Computed values

| crystal | system | method | remark | Q_Bader(adsorbate), net [e] | adsorption-induced vacuum level shift [eV] |
|---|---|---|---|---|---|
| F2 adsorption complex on Si0.5Ge0.5(100)-(2x1) at an chlorine coverage of one atom per dimer atom | associative (non-dissociative) adsorption at 0.82 nm⁻² | r2SCAN+rVV10 | one random arrangement of the alloy; at best metastable, as a reacted form is lower in r2SCAN+rVV10 | -0.07 | 0.10 |